Simulation summary

According to r2SCAN meta-GGA, ScNb$_3$Fe$_8$ (space group #156) has a modulus of elasticity in shear of 89 GPa and an E of 222 GPa. At the r2SCAN+U level, Mg$_3$Ni$_2$Fe$_3$GaO$_{11}$ (space group #160) shows a modulus of elasticity in shear of 54 GPa and an E of 139 GPa. At the r2SCAN meta-GGA level, WRu3B (space group Pm-3m) shows a modulus of elasticity in shear of 173 GPa and an E of 437 GPa. At the r2SCAN meta-GGA level, Fe5Si (space group P-3m1) shows a modulus of elasticity in shear of 50 GPa and an E of 138 GPa. According to r2SCAN meta-GGA, W2CoB2 (space group P4/mbm) has a modulus of elasticity in shear of 171.6 GPa and an E of 443 GPa. According to r2SCAN+rVV10, Bi$_2$Sb$_2$TeSe$_5$ (space group #2) has a modulus of elasticity in shear of 15 GPa and an E of 38 GPa. According to DFT (PBEsol), Na$_2$MnN$_2$ (space group #72) has a modulus of elasticity in shear of 34 GPa and an E of 89 GPa. At the r2SCAN meta-GGA level, V$_4$Pd$_3$Cu (space group #21) shows a modulus of elasticity in shear of 75 GPa and an E of 198 GPa.